ωB97X-D3(BJ) predicts that the gas-phase adduct of W(OH)3Br2 with H2O preceding protonolysis to W(OH)4Br and HBr (doublet) has a W-Br distance (bond that the reaction breaks) of 2.47 Å, a W-Br Mayer bond order (bond that the reaction breaks) of 0.95, a H-O distance (bond that the reaction breaks) of 0.97 Å, a H-O Mayer bond order (bond that the reaction breaks) of 0.94, a W-O distance (bond that the reaction forms) of 2.33 Å and a W-O Mayer bond order (bond that the reaction forms) of 0.34.